{"compound": "CdZnTe2", "space_group": "I-42d", "method": "G0W0 from r2SCAN, with spin-orbit coupling where it matters, at 300 K", "m*_DOS (holes, G0W0) [m_e]": 0.62}
{"compound": "silicon carbide", "space_group": "P6_3", "system": "start: r²SCAN, carriers: holes", "method": "G0W0 from r2SCAN, with spin-orbit coupling where it matters, at 300 K", "m*_DOS (holes, G0W0) [m_e]": 0.80}
{"compound": "ScSnS3", "space_group": "R-3", "system": "start: r²SCAN, carriers: holes", "method": "G0W0 from r2SCAN, with spin-orbit coupling where it matters, at 300 K", "m*_DOS (holes, G0W0) [m_e]": 4.12}
{"compound": "kyanite-type Al2GeO5", "space_group": "P-1", "system": "start: r²SCAN, carriers: holes", "method": "G0W0 from r2SCAN, with spin-orbit coupling where it matters, at 300 K", "m*_DOS (holes, G0W0) [m_e]": 4.35}